At the rev-vdW-DF2//r2SCAN+rVV10 level, the reaction [C2H3O2]* + TiCl4 → Cl* + [C2H3O2]TiCl3* at a full inhibitor layer of acetic acid (bound by AcOH → C2H3O2* + ½ H2; 7.6 per nm²) on bare Ru(0001) (1.57 nm² cell) (remark: not checked against measurements; a chelated product may be lower; a product has no bond to the surface, and might desorb) shows a reaction energy from the separated reactants to the adsorbed products of -1.05 eV. At the RPBE//rev-vdW-DF2 level, the reaction Ir(MeCp)(chd)* + O* → Ir(MeCp)* + cyclo[CH(O)CHCH2CH2CHCH]* on Ir(211) (chd: 1,3-cyclohexadiene) (remark: this method puts whole depositions too far uphill) shows a reaction energy with each species adsorbed separately of -0.34 eV. At the rev-vdW-DF2 level, the reaction Mo((CH3)3CN)2(N(CH3)2)2* → Mo(CH3C(CH2)(CH3)N)((CH3)3CN)(N(CH3)2)2* + H* on Mo(321) (remark: this method puts whole depositions too far uphill) shows a reaction energy with each species adsorbed separately of -1.21 eV. At the r2SCAN+rVV10 level, the reaction O-Si(OEt)3* + H → O-Si(OEt)2(OCHMe)* + H2 (hydrogen abstraction by a radical; following O-H* + Si(OEt)4 → O-Si(OEt)3* + EtOH; the grafted Si is bonded to one O of the surface) on α-cristobalite SiO2(101) with 4.9 single silanols per nm² (1.63 nm² cell) (remark: not checked against measurements) shows a ΔE from infinitely separated reactants to infinitely separated products of -0.37 eV, a relative energy of the adsorbed product state before desorption (separated reactants = 0) of -0.41 eV and an energy change on desorption of the product molecule (adsorbed → gas) of 0.04 eV.